Simulation summary

Within AM05, a tetragonal TiHfO₄(100) slab (P-42₁m) (4.7 Å thick) is found to have a valence band maximum below the vacuum level of 7.57 eV.
Within PBE, a tetragonal Al₂GaAs₃(100) slab (I-4m2) (4.0 Å thick) is found to have a valence band maximum below the vacuum level of 5.47 eV.